r2SCAN run on MoSi₂ [I4/mmm, tetragonal], Zn_Mo (remark: not checked against measurements; may not be converged with the cell's size) finished: solution energy (against bulk Zn and bulk Mo) = 4.15 eV
RPBE on r2SCAN geometries run on HfN (hafnium mononitride) [Fm-3m, cubic], gold-on-nitrogen substitution, chemical potentials bounded by the elemental phases or spontaneous vacancy formation, competing compounds not considered (remark: not checked against measurements) finished: solution energy (Hf-rich, Au from bulk Au) = 4.47 eV, solution energy (N-rich, Au from bulk Au) = 5.24 eV
RPBE on r2SCAN geometries run on RuAl [Pm-3m], Ta on Ru's site (remark: not checked against measurements) finished: solution energy (against bulk Ta and bulk Ru) = 0.59 eV
optB86b-vdW on r2SCAN geometries run on Ta2C [P-3m1], Ni on Ta's site (remark: not checked against measurements) finished: solution energy (against bulk Ni and bulk Ta) = 2.73 eV